Calculated properties

When Pb on Si's site in alpha-quartz SiO2 (space group P3221) (charge +1, spin 1/2, about C1 symmetry, nucleus: Pb with 4 O at 1.97 to 2.21 Å, part of the defect, 2.21 Å from the atom with the most spin) is calculated with HSE06 (remark: HSE06, which gave the structure, may spread the hole too far; the isotropic part lacks core polarization), the principal ²⁰⁷Pb hyperfine value (smallest in size) is -31.6 MHz, the principal ²⁰⁷Pb hyperfine value (middle in size) is -35.8 MHz and the principal ²⁰⁷Pb hyperfine value (largest in size) is -77.2 MHz.